Q: What does DFT (r2SCAN) give for G-phase Nb₆Fe₁₆Si₇?
A: The log moment slope with log volume is 1.50 and the hydrostatic bulk modulus is 177 GPa.

Task: estimate the r2SCAN+rVV10 result for Sr2La4As3O2 (I4/mmm).
Answer: quadrupole coupling size (La) 64.6 MHz, highest NQR line (La) 13.6 MHz, field gradient Vzz (O) 0.09 ×10²¹ V/m², field gradient's asymmetry (O) 0.00, quadrupole coupling size (O) 0.057 MHz and highest NQR line (O) 0.017 MHz

Q: What does r2SCAN+rVV10 give for Ta₂NiSe₇ (C2/m)?
A: The plasma frequency is 1.08 eV, the rms Fermi velocity is 2.90 ×10⁵ m/s, the resistivity times mean free path is 131 ×10⁻¹⁶ Ω m², the lowest plasma frequency is 0.63 eV, the highest plasma frequency is 1.54 eV and the resistivity times mean free path along best axis is 71.1 ×10⁻¹⁶ Ω m².

Task: estimate the r2SCAN + spin-orbit coupling result for CsRb₂As (P6₃/mmc).
Answer: valence spin splitting 0.00 meV, valence spin splitting coefficient α 0.00 eV Å, conduction spin splitting 0.00 meV and conduction spin splitting coefficient α 0.00 eV Å